Calculations on Ga2TaPO8 (space group Cmmm) (at 6 gigapascals) with DFT-HSE06 yield a calculated smallest direct gap of 3.293 eV.
With MS1, we obtain for Pb3P2Se6 (space group P-3) a calculated smallest direct gap of 1.562 eV.